Simulation summary

SrW2O7 (I4/mmm) by r²SCAN -> density 7.48 g/cm³, energy above competing phases 151 meV/atom, cohesive energy 6.27 eV/atom
Co₂S₃ (cobaltic sulfide) (No. 167) by r²SCAN+rVV10 -> density 5.14 g/cm³, energy above competing phases 15 meV/atom, cohesive energy 4.37 eV/atom [expt.: Co2S3 (phase not stated): density 4.8 g/cm³ (cubic crystals)]
Cr₂SbO₆ (No. 12) by r²SCAN+U -> density 5.74 g/cm³, energy above competing phases 5 meV/atom
Ni₃Bi₂S₂ (No. 12) by r²SCAN -> density 8.50 g/cm³, energy above competing phases 21 meV/atom, cohesive energy 3.79 eV/atom, states at Fermi level 0.38 per eV per atom [expt.: Ni3Bi2S2 (parkerite, Pmc21): density 8.4 g/cm³]
Ca₂CrVO₆ (No. 4) by r²SCAN+U -> density 4.20 g/cm³
LaBN2 (R-3m) by PBE -> density 4.36 g/cm³, energy above competing phases 76 meV/atom, cohesive energy 6.53 eV/atom
Li₂CaC (No. 225) by r²SCAN+rVV10 -> density 2.31 g/cm³, cohesive energy 2.83 eV/atom
RuMo₂Se₄ (No. 2), no spin by r²SCAN -> density 6.64 g/cm³, cohesive energy 4.63 eV/atom
K₂VCl₆ (No. 139) by r²SCAN+U+rVV10 -> density 2.55 g/cm³, energy above competing phases -50 meV/atom
Co₂AlGe₂ (No. 164) by r²SCAN -> density 7.28 g/cm³, energy above competing phases 80 meV/atom, cohesive energy 4.34 eV/atom, states at Fermi level 0.34 per eV per atom
AgIrF₇ (No. 12) by r²SCAN -> density 4.55 g/cm³, energy above competing phases 48 meV/atom, cohesive energy 3.31 eV/atom
MgPtSi (No. 14) by r²SCAN -> density 8.33 g/cm³, energy above competing phases 30 meV/atom, cohesive energy 4.76 eV/atom, states at Fermi level 0.17 per eV per atom
anti-CdCl2-type dicesium oxide by r²SCAN+rVV10 -> density 4.89 g/cm³, cohesive energy 2.66 eV/atom [expt.: density 4.65 g/cm³, cohesive energy 173 kcal/mol (atomization energy per formula unit)]
Mg₂NBr (No. 164) by r²SCAN -> density 3.23 g/cm³, cohesive energy 3.33 eV/atom
Mg6RhO8 (Fm-3m) by r²SCAN -> density 4.17 g/cm³, energy above competing phases 29 meV/atom, cohesive energy 5.10 eV/atom
CoAuSb₂ (No. 164) by r²SCAN -> density 10.41 g/cm³, energy above competing phases 88 meV/atom, cohesive energy 3.32 eV/atom, states at Fermi level 0.51 per eV per atom
CoMn2TcO6 (P21/c) by r²SCAN+U -> density 5.71 g/cm³, states at Fermi level 0.043 per eV per atom
CsCuSe₃ (No. 15) by r²SCAN+rVV10 -> density 5.02 g/cm³, energy above competing phases 46 meV/atom, cohesive energy 3.17 eV/atom
CuPtSbS₃ (No. 4) by r²SCAN -> density 6.99 g/cm³, cohesive energy 3.79 eV/atom, states at Fermi level 0.054 per eV per atom
CrO₂ (chromium(IV) oxide) (No. 166) by r²SCAN+U -> density 4.25 g/cm³, energy above competing phases 241 meV/atom, states at Fermi level 0.56 per eV per atom [expt.: CrO2 (P42/mnm): density 4.8 g/cm³ (powder)]
Cs2CoCrS4 (C2) by r²SCAN -> density 3.55 g/cm³, energy above competing phases -17 meV/atom, cohesive energy 3.74 eV/atom
ScTiCl₆ (No. 2), no spin by r²SCAN+rVV10 -> density 2.52 g/cm³, cohesive energy 4.28 eV/atom
Mg3Ag (Pm-3m) by r²SCAN -> density 3.79 g/cm³, cohesive energy 2.08 eV/atom, states at Fermi level 0.33 per eV per atom
NiOsSb₄ (No. 10) by r²SCAN -> density 9.41 g/cm³, energy above competing phases 49 meV/atom, cohesive energy 3.92 eV/atom, states at Fermi level 0.22 per eV per atom
Cd2Zn2TlAs3 (P63/mmc) by r²SCAN+rVV10 -> density 6.79 g/cm³, cohesive energy 2.35 eV/atom, states at Fermi level 0.076 per eV per atom
PaNTe (P4/nmm) by PBE -> density 9.02 g/cm³, cohesive energy 6.43 eV/atom
Hf₂ON₂ (No. 122) by r²SCAN+rVV10 -> density 10.42 g/cm³, energy above competing phases 165 meV/atom, cohesive energy 7.53 eV/atom
Na₂NbF₆ (No. 136) by PBE -> density 3.07 g/cm³, energy above competing phases 8 meV/atom, cohesive energy 4.74 eV/atom
Sc₂Hf₅O₁₃ (No. 1) by PBE -> density 8.56 g/cm³, cohesive energy 7.49 eV/atom
ScIrSi₂ (No. 62) by PBE -> density 7.89 g/cm³, energy above competing phases 0 meV/atom, cohesive energy 6.03 eV/atom, states at Fermi level 0.16 per eV per atom
InBr₂ (indium(II) bromide) (No. 88) by r²SCAN+rVV10 -> density 4.42 g/cm³, energy above competing phases 35 meV/atom, cohesive energy 2.76 eV/atom [expt.: InBr2 (Pnna): density 4.22 g/cm³]
Ca₂HgSi (No. 225) by r²SCAN -> density 5.15 g/cm³, energy above competing phases 72 meV/atom, cohesive energy 2.86 eV/atom, states at Fermi level 0.062 per eV per atom